Computed values

At the PET-OMAD-S (machine-learned potential) level, the (11-20) facet of PtPd2Au in R-3m (thickness t = 11.1 Å) shows an E_surf of 1.77 J m-2. At the HSE06+D3 level, a 2D slab of strontium iodide in R-3m (2-layer) shows an energy of cleavage of 0.11 J m-2. According to r2SCAN+SOC, the (10-10) facet of Zr2NiP2 in P63/mmc (thickness t = 13.0 Å) has a N(E) within ~0.2 eV of EF of 0.330 states/eV per atom. According to DFT (PBEsol), Cl at the Se position (site 2 of 2) in ordered BaS0.2Se0.8 in Immm (1 of 20 replaced) has a substitutional energy of -0.31 eV.